DFT results

Q: What does r2SCAN meta-GGA give for Mg3Sb (I4/mmm)?
A: The nearest neighbours (Mg–Mg) is 3.04 Å and the nearest neighbours (Mg–Sb) is 3.05 Å.

Task: estimate the r2SCAN+rVV10 result for AsBr5Cl6 (P-1).
Answer: mean Bader basin volume (As) 9.8 Å³, mean Bader basin volume (Br) 31.3 Å³ and mean Bader basin volume (Cl) 29.0 Å³

Q: What does r2SCAN meta-GGA give for Mg2ZrPt (Cmcm)?
A: The permittivity at 633 nm (ε1) is -2.8 and the permittivity at 633 nm (ε2) is 13.

Q: What does r2SCAN+rVV10 give for Pu2LiCs3Cl9 (P-3m1)?
A: The site moments (Pu) is 5.03 μB.

Task: estimate the r2SCAN+U result for CoRb3O3 (P6_3/m).
Answer: quadrupole coupling size (Co) 112 MHz, highest NQR line (Co) 24.1 MHz, field gradient Vzz (O) -3.22 ×10²¹ V/m², field gradient's asymmetry (O) 0.41, quadrupole coupling size (O) 1.99 MHz and highest NQR line (O) 0.580 MHz

Q: What does r2SCAN meta-GGA give for Sn4ZnRh2 (R-3m)?
A: The shear modulus is 31.9 GPa, the Young's modulus is 85.7 GPa, the Poisson ratio is 0.34, the density is 8.50 g/cm³, the hydrostatic bulk modulus is 90.5 GPa and the universal anisotropy index is 0.57.

Q: What does r2SCAN meta-GGA give for IrRhFeV (I-4m2)?
A: The states at the Fermi level is 0.73 per eV per atom.

Q: What does r2SCAN with spin–orbit coupling give for RbGeClF2 (P2_1/m)?
A: The r2SCAN gap with the coupling is 3.87 eV.

Q: What does r2SCAN meta-GGA give for Ga2MnNb (P4/mmm)?
A: The log moment slope with log volume is 0.66 and the hydrostatic bulk modulus is 130 GPa.

Q: What does r2SCAN meta-GGA give for RuVNb6 (I4/mmm)?
A: The resistivity times mean free path along worst axis is 15.2 ×10⁻¹⁶ Ω m².

Task: estimate the r2SCAN shifted to the HSE06 gap result for TiCrAgS4 (P2/m).
Answer: refractive index at long wavelengths 3.54, electronic permittivity 12.6, refractive index at 589 nm 3.34, birefringence at long wavelengths 0.474, birefringence at 589 nm 0.630 and onset of direct absorption at 1 per μm 0.73 eV

Task: estimate the r2SCAN with spin–orbit coupling result for KRbGeBr4 (I4mm).
Answer: valence spin splitting 0.00 meV, valence spin splitting coefficient α 0.12 eV Å, conduction spin splitting 0.00 meV and conduction spin splitting coefficient α 0.11 eV Å

Task: estimate the r2SCAN meta-GGA result for Ga3AuBa (Cmcm).
Answer: states at the Fermi level 0.35 per eV per atom

Task: estimate the HSE06 hybrid DFT result for AuCuRb2S2 (C2/m).
Answer: computed least direct gap 2.34 eV, computed band gap with spin-orbit coupling 2.22 eV and computed least direct gap with spin-orbit coupling 2.25 eV

Q: What does r2SCAN meta-GGA give for Rh3CoY4 (P4/mmm)?
A: The states at the Fermi level is 0.36 per eV per atom.

Q: What does r2SCAN+U+rVV10 give for CsBe2VCl8 (R-3)?
A: The net magnetic moment is 0.17 μB per atom.